Calculated properties

compound & case & method & remark & activation energy E$_a$ [eV] & reverse barrier height referenced to the adsorbed products [eV] \\
\hline
Rh(111) whose terrace holds 4.0 Cl atoms per nm² & etch step *RhCl + *Cl → RhCl2(g) (the Rh is an adatom, and takes Cl from the terrace), cell area 0.99 nm² & RPBE//r2SCAN+rVV10 & not checked against measurements; a higher saddle may lie on the way; its electronic state is in doubt; r2SCAN+rVV10's magnetism here may be an artefact & 0.06 & 0.36 \\